Crystal; Space group; System; Theory; Remark; Result
CaMgYZn; F-43m; -; PBEsol; -; ΔE_f -0.13 eV/atom
gold tin antimonide (AuSnSb); F-43m; -; optB88-vdW; doubtful; density of states N(E) averaged over approximately E_F ± 0.4 eV 0.515 states/eV per atom
Cs2SeF2Cl4; I4/mmm; neutral Cs monovacancy (V_Cs), 36-atom simulation cell, with respect to the elemental phases; r2SCAN+D4; -; E_form 5.57 eV
ytterbium ruthenium germanide (YbRu2Ge2); I4/mmm; (100) face, 6.3 Å thick film; HSE06; -; calculated band gap 0.00 eV
MgRuIrGe; F-43m; Ca substituting for Mg, 1 in 8; optB88-vdW; -; density of states N(E) averaged over approximately E_F ± 0.4 eV 0.463 states/eV per atom
iridium nickel oxide (IrNiO4); I4_1md; (110) face, 4.4 Å thick film; LDA; -; calculated band gap 0.00 eV
chromium aluminum phosphide (Cr6AlP); Pm-3; Cu dopant on a Cr site (Cu_Cr), 1-in-24 replacement; PBEsol; -; density of states N(E) averaged over approximately E_F ± 0.4 eV 0.740 states/eV per atom
scandium palladium germanide (ScPd7Ge2); I4/mmm; -; HSE06; -; density of states N(E) averaged over approximately E_F ± 0.2 eV 0.266 states/eV per atom
calcium platinum arsenide (CaPtAs); P-6m2; Sr dopant on a Ca site (Sr_Ca), with 12.5% strontium; TPSS; doubtful; density of states N(E) averaged over approximately E_F ± 0.4 eV 0.396 states/eV per atom
Sr2PdAg; P21/m; (010) surface, 4.6 Å film; TASK; -; WF 2.07 eV
yttrium scandium nitride (YSc2N3); Cmcm; -; HSE06; -; "calculated largest E_g near the Fermi energy 1.528 eV; calculated HOMO-LUMO energy gap ΔE_HL 1.528 eV"
Cd5Zn3S7Se; P3m1; neutral Cd monovacancy (V_Cd) (site 3 of 5), 48-atom simulation cell, with respect to the elemental phases; LDA; doubtful: it includes the strain energy of another functional's geometry; E_form 4.14 eV
Pt3Cu4Al; R3m; -; PET-OMAD-S (machine-learned potential); -; bulk modulus B_0 182 GPa
Pu-Rh compound PuRh3; Pm-3m; (111) face, 4.5 Å thick film; SCAN+rVV10; -; density of states N(E) averaged over approximately E_F ± 0.2 eV 4.400 states/eV per atom
Hf-Cu-Al compound HfCu2Al; P6_3/mmc; (10-10) face, 10.8 Å thick film; PET-OMat-S (machine-learned potential); -; surface formation energy 2.14 J m-2
manganese zinc nitride (MnZn2N3); Cmc2_1; (100) face, 14.1 Å thick film; WC; not the ground state; "density of states N(E) averaged over approximately E_F ± 0.2 eV 0.238 states/eV per atom; spin polarisation in the vicinity of the Fermi level -3.85 %; largest on-site spin moment 1.634 μB"
pyrite-type GeN2; Pa-3; (110) surface, 9.9 Å film; PBEsol; -; surface formation energy 2.47 J m-2
Ta-W compound Ta2W5; R-3m; (0001) face, 6.4 Å thick film; EAM (force field); -; surface formation energy 3.09 J m-2
V-Ni compound V3Ni2; Fmmm; -; r2SCAN; doubtful: two programs disagree under PBEsol; lattice parameter along the a axis 3.359 Å
Sr-Ni-Au compound Sr3NiAu; C2/m; -; PBEsol; -; Debye temperature from elastic constants 151.6 K
CsCdBr2Cl; P4/mmm; -; PBEsol; -; electron effective mass m* 0.18 m_e
Nb2CuSn; P4/mmm; neutral Cu vacancy, 32-atom cell; HSE06; -; density of states N(E) averaged over approximately E_F ± 0.4 eV 0.396 states/eV per atom
Ti-Ta-Ag-Al compound Ti2TaAg3Al6; I4mm; neutral antisite Ti on the Ta sublattice (Ti_Ta), 48-atom supercell; SOGGA; -; density of states N(E) averaged over approximately E_F ± 0.4 eV 0.662 states/eV per atom
NbMoWSe6; Cm; -; GFN1-xTB (tight binding); -; "density of states N(E) averaged over approximately E_F ± 0.4 eV 0.581 states/eV per atom; E_mix (ref. NbMo2Se6 and NbW2Se6, both Cm) -0.647 meV per atom"